Simulation summary

We ran vdW-DF on tetragonal ScIr2Ga2 in I4/mmm (remark: without LO-TO splitting) and found that its highest zone-center phonon is 292 cm⁻¹.
We ran HSE06 on In3SbP3As in Amm2 (remark: without LO-TO splitting) and found that its highest zone-center phonon is 358 cm⁻¹.